Calculations on BiCoS2 (space group R-3m, no. 166) with r²SCAN yield a ρλ product along the least favorable axis of 380 ×10⁻¹⁶ Ω m².

Calculations on Sc3Mg2Zr2 (space group Cmmm) with r²SCAN yield a ρλ product along the least favorable axis of 28.9 ×10⁻¹⁶ Ω m².

With r²SCAN, we obtain for BaAg12 (space group I4/mmm, no. 139) a ρλ product along the least favorable axis of 19.4 ×10⁻¹⁶ Ω m².

Calculations on CoNi2Rh (space group I4/mmm) with r²SCAN yield a ρλ product along the least favorable axis of 7.13 ×10⁻¹⁶ Ω m² and a spin polarization of the current of 26 %.

With r²SCAN, we obtain for Sc2Zn16Si (space group R3m, no. 160) a ρλ product along the least favorable axis of 21.6 ×10⁻¹⁶ Ω m².

Calculations on Ca2Rh3As4 (space group Fmmm, no. 69) with r²SCAN yield a ρλ product along the least favorable axis of 45.8 ×10⁻¹⁶ Ω m² and a spin polarization of the current of 41 %.

With r²SCAN, we obtain for La3Co2In3 (space group C2/m) a ρλ product along the least favorable axis of 40.8 ×10⁻¹⁶ Ω m².

Calculations on Ca2GaGe (space group Amm2, no. 38) with r²SCAN yield a ρλ product along the least favorable axis of 125 ×10⁻¹⁶ Ω m².

Calculations on Ca3Pd4Ga2 (space group C2/m, no. 12) with r²SCAN yield a ρλ product along the least favorable axis of 35.1 ×10⁻¹⁶ Ω m².

Calculations on MoCrSi4 (space group C2/m) with r²SCAN yield a ρλ product along the least favorable axis of 83.4 ×10⁻¹⁶ Ω m².

With r²SCAN, we obtain for Sr3MgAg3 (space group C2/m, no. 12) a ρλ product along the least favorable axis of 33.5 ×10⁻¹⁶ Ω m².

Calculations on Nd3Ir (space group Pnma, no. 62) with r²SCAN yield a ρλ product along the least favorable axis of 31.4 ×10⁻¹⁶ Ω m² and a spin polarization of the current of 8 %.

With r²SCAN, we obtain for V2WMn3 (space group P4/mmm, no. 123) a ρλ product along the least favorable axis of 11.8 ×10⁻¹⁶ Ω m² and a spin polarization of the current of 16 %.

With r2SCAN+rVV10, we obtain for La3ZnN (space group Pnma, no. 62) a ρλ product along the least favorable axis of 63.6 ×10⁻¹⁶ Ω m².

With r²SCAN, we obtain for Ta6Mo5Sn (space group Immm, no. 71) a ρλ product along the least favorable axis of 17.3 ×10⁻¹⁶ Ω m².

With r2SCAN+rVV10, we obtain for PdAu2Te6 (space group P-31m, no. 162) a ρλ product along the least favorable axis of 13.0 ×10⁻¹⁶ Ω m².